Calculations on a sulfur dopant on an oxygen site neighboring a tungsten dopant on a hafnium site (SO–WHf) in monoclinic HfO2 (space group #14) (defect charge +2, O site with CN = 3, host d(O–Hf) = 2.04–2.14 Å) with r2SCAN (remark: such values missed their lab check, which had only other elements; the frozen core may make Hf's shifts 10 to 20% too large) yield an initial-state Hf 4f core-level binding-energy shift relative to the perfect crystal, averaged over 2 atoms 3.0 Å from the defect center of 0.50 eV, a ΔEB(Hf 4f) w.r.t. perfect bulk (initial-state approx., 1 atom, 3.3 Å from defect center) of 0.61 eV, a ΔEB(Hf 4f) w.r.t. perfect bulk (initial-state approx., 1 atom, 3.4 Å from defect center) of 0.34 eV and a ΔEB(Hf 4f) w.r.t. perfect bulk (initial-state approx., 1 atom, 4.3 Å from defect center) of 0.59 eV.